Computed values

wurtzite ZnO with Cd on 25% of the cation sites, (0001) film at -2% biaxial strain, one quasi-random Zn36Cd12O48 cell
functional: r²SCAN
remark: the same calculation in r2SCAN+rVV10 missed its lab check
ε_xx^∞ (x ⊥ c): 4.95
ε_∞ parallel to c: 5.10

GaN (wurtzite), Be content 25% and Hf content 25% of cation sites, no applied stress, one SQS realization with cell contents Ga24Be12Hf12N48
functional: r²SCAN
remark: the same calculation in r2SCAN+rVV10 missed its lab check
ε_xx^∞ (x ⊥ c): 5.82
ε_∞ parallel to c: 6.02

wurtzite Al0.67Sc0.33N with La on 16.7% of the cation sites, (0001) film at +3% biaxial strain, one quasi-random Al24Sc16La8N48 cell
functional: r2SCAN+rVV10
remark: this method missed its lab check
ε_xx^∞ (x ⊥ c): 5.85
ε_∞ parallel to c: 6.03

wurtzite AlN with 8.33% B on the cation sublattice, (0001) growth plane, +3% biaxial strain, disorder represented by a single quasi-random Al44B4N48 supercell
functional: r²SCAN
remark: the same calculation in r2SCAN+rVV10 missed its lab check
ε_xx^∞ (x ⊥ c): 4.35
ε_∞ parallel to c: 4.46

wurtzite AlN with Li on 4.17% of the cation sites and V on 4.17% of the cation sites, stress-free, one quasi-random Al44Li2V2N48 cell
functional: HSE06
remark: the same calculation in r2SCAN+rVV10 missed its lab check
ε_xx^∞ (x ⊥ c): 4.38
ε_∞ parallel to c: 4.61

AlN (wurtzite), Mg content 25% and W content 8.33% of cation sites, no applied stress, one SQS realization with cell contents Al32Mg12W4N48
functional: GGA-PBEsol
remark: the same calculation in r2SCAN+rVV10 missed its lab check; the gap is narrow, which makes responses unsure
ε_xx^∞ (x ⊥ c): 5.58
ε_∞ parallel to c: 5.85

wurtzite AlN with 4.17% Cr on the cation sublattice, no applied stress, one SQS realization with cell contents Al46Cr2N48
functional: r2SCAN+rVV10
remark: this method missed its lab check
ε_xx^∞ (x ⊥ c): 4.42
ε_∞ parallel to c: 4.61

AlN (wurtzite), Zn content 16.7% and Ti content 16.7% of cation sites, (0001) growth plane, -2% biaxial strain, disorder represented by a single quasi-random Al32Zn8Ti8N48 supercell
functional: r²SCAN
remark: the same calculation in r2SCAN+rVV10 missed its lab check
ε_xx^∞ (x ⊥ c): 5.26
ε_∞ parallel to c: 5.55

wurtzite Al0.75Sc0.25N with 8.33% Lu on the cation sublattice, no applied stress, one SQS realization with cell contents Al32Sc12Lu4N48
functional: r²SCAN
remark: the same calculation in r2SCAN+rVV10 missed its lab check
ε_xx^∞ (x ⊥ c): 4.97
ε_∞ parallel to c: 5.18

wurtzite GaN with Sc on 25% of the cation sites, stress-free, one quasi-random Ga36Sc12N48 cell
functional: r2SCAN+rVV10
remark: this method missed its lab check
ε_xx^∞ (x ⊥ c): 5.67
ε_∞ parallel to c: 5.83

AlN (wurtzite), Zn content 33.3% and Ta content 16.7% of cation sites, no applied stress, one SQS realization with cell contents Al24Zn16Ta8N48
functional: LDA
remark: the same calculation in r2SCAN+rVV10 missed its lab check
ε_xx^∞ (x ⊥ c): 6.17
ε_∞ parallel to c: 6.74

wurtzite GaN with Y on 16.7% of the cation sites, stress-free, one quasi-random Ga40Y8N48 cell
functional: LDA
remark: the same calculation in r2SCAN+rVV10 missed its lab check
ε_xx^∞ (x ⊥ c): 6.12
ε_∞ parallel to c: 6.23